Calculated properties

Ni2PtFe3 [Pmma, #51], (1 0 0) facet, thickness t = 3.6 Å by PBEsol -> magnetic moment per atom 1.76 Bohr magnetons per atom
Cu3FeZr4 [P4/mmm, #123] by HSE03 -> D(E) averaged from about 0.2 eV below to about 0.2 eV above EF 0.586 states/eV per atom, degree of spin polarisation around EF -14.71 %, max. atomic spin moment ms 2.133 μB
Ti4InN2S [P-6m2], Cd substituting for In, 1 in 4 by r2SCAN -> unit-cell edge length a 3.128 angstrom, cell parameter along the c axis 12.50 angstrom, average bond length at the dopant site (12 nearest neighbors) 3.064 angstrom, volume change per atom -0.107 %
Ga3Pt2FeU3 [P-6, #174] by LDA -> magnetic moment per atom 0.43 Bohr magnetons per atom